Computed values

rev-vdW-DF2 run on monolayer α-In2Se3 (tetrahedral side down) sliding over monolayer α-In2Se3 (tetrahedral side up) from the AcBbA BcCaB to the AcBbA CaAbC configuration, under 2 GPa of vertical compressive stress, atomic planes lettered upward, capitals mark anions (remark: not checked against measurements; a layer's own planes slip at some shifts, so it may keep its form only by symmetry) finished: unit-cell parameter frozen at the single-layer value = 4.057 Å, change in the vacuum-to-vacuum electric potential difference, top minus bottom = 32.6 mV, switchable 2D polarization (half the absolute change in out-of-plane dipole moment per unit area) = 0.144 pC/m